DFT (PBEsol) run on SnO, In substituting for Sn in a sheet, 25% In finished: thickness between the outermost atoms = 2.317 angstrom, ⟨dNN⟩ (dopant site, 4-fold coordination) = 2.209 angstrom, relative variation of the area per atom = 2.459 %
DFT (PBE) run on fcc elemental silver, neutral interstitial hydrogen, supercell of 27 atoms (remark: doubtful: the k-mesh, or the interpolation on it, may be too coarse) finished: D(E) averaged from about 0.4 eV below to about 0.4 eV above EF = 0.255 states/eV per atom
DFT (LDA) run on Ru9Rh (P-6m2), Pd substituting for Ru (site 4 of 5), 11.1% Pd finished: D(E) averaged from about 0.4 eV below to about 0.4 eV above EF = 0.892 states/eV per atom
PET-OMat-S (machine-learned potential) run on Ta3TiC4 (Pmmm), neutral Ti-on-Ta antisite (site 1 of 2), 32-atom cell, from the pure elements finished: formation energy E_f = -0.72 eV
DFT (LDA) run on In4Al2Ga2S3Se5 (Pm) finished: cell volume per atom = 25.0 Å³/atom
PBE+D3(BJ) run on titanium tin sulfide (Ti3SnS8) (P-3m1), neutral tin antisite on the sulfur site (next to 3 Ti), 36 atoms per supercell, pure elements as reference finished: formation energy E_f = 0.59 eV
optB88-vdW run on Al4Se3S (P3m1), Cd substituting for Al (site 3 of 4), 1 in 16 (remark: doubtful: it includes the strain energy of another functional's geometry) finished: substitution energy = 1.62 eV
DFT (r2SCAN) run on (11-20) hexagonal lanthana surface, d_slab = 9.8 Å finished: conduction band minimum below the vacuum level = 0.89 eV; vs experiment: La2O3 (P-3m1): electron affinity = 1.9 eV
PBE+D3(BJ) run on Zn2PI (R3m), sheet, 1 layer (remark: doubtful) finished: IP = 3.94 eV
DFT (PBE) run on MnIrSi (Pnma) finished: D(E) averaged from about 0.4 eV below to about 0.4 eV above EF = 0.493 states/eV per atom, spin polarization near the Fermi level = -14.95 %, largest single-site spin moment (m_max) = 3.372 Bohr magnetons; vs experiment: ordered moment = 3.8 μB (for Mn, non-collinear cycloidal magnetic structure, neutron scattering)
DFT (PBE) run on MnAu2Al intermetallic (Fm-3m) finished: lattice parameter a = 6.388 angstrom, crystallographic density Dx = 12.12 g cm⁻³, mean nearest-neighbor separation = 2.766 angstrom, closest atom–atom distance = 2.766 angstrom; vs experiment: a = 6.36 Å (L21, 298 K)
DFT (LDA) run on Fe3Co2Pt (P4/mmm), (110) surface, 5.9 Å film finished: magnetic moment per atom = 2.09 Bohr magnetons per atom
DFT (PBEsol) run on CaBi2 (Cmcm), (001) surface, 9.1 Å film (remark: doubtful) finished: D(E) averaged from about 0.2 eV below to about 0.2 eV above EF = 0.468 states/eV per atom
DFT (PBE) run on In2PAs (P213), (001) surface, 7.4 Å film (remark: doubtful: the cells may differ in a second way, such as a distortion that only some of them made, so their differences needn't come from the stated change) finished: conduction band minimum below the vacuum level = 4.03 eV
DFT (LDA) run on ordered Sn0.5Ge0.5 (P6_3mc) finished: lattice parameter a = 4.270 angstrom, length of lattice vector c = 7.028 angstrom, crystallographic density Dx = 5.725 g cm⁻³, mean nearest-neighbor separation = 2.618 angstrom, minimum pair distance r_min (H atoms omitted) = 2.618 angstrom
vdW-DF-cx run on Hf2ZrS6 (C2/m), sheet, 2 layers finished: conduction band minimum below the vacuum level = 5.38 eV